AlSbO₂F₄ [P2₁/c]; DFT (r2SCAN); magnetization M 0.0 μB per atom
lithium tungstate (Li₂WO₄) [I-4]; DFT (r2SCAN); magnetization M 0.0 μB per atom
AuLiCl₂ [P4₂/mcm]; rev-vdW-DF2; cell volume per atom 26 Å³ per atom
hafnium disulfide (HfS₂) [P-3m1]; DFT (r2SCAN); enthalpy of formation -1.8 eV/atom
NdAuSb [P63/mmc]; DFT (PBE); crystallographic density Dx 9.79 g/cc; signed distance to the hull of all other phases (positive above) -4 meV atom⁻¹; DOS at EF 0.07 per eV per atom
ScNaCs₂H₆ [Fm-3m]; DFT (r2SCAN); enthalpy of formation -0.4 eV/atom
Ni₅Ta₃ [P4/mmm]; DFT (r2SCAN); largest atomic magnetic moment 0.45 μB; saturation magnetization 0.10 T; unsigned degree of spin polarisation at EF 2 %; magnetic energy difference ΔE = E_other − EFM (lowest-energy other order) 0.0 meV per magnetic atom
HfMoO4(TeO3) [P3]; an optimally tuned hybrid with spin-orbit coupling; computed Eg 6.4 eV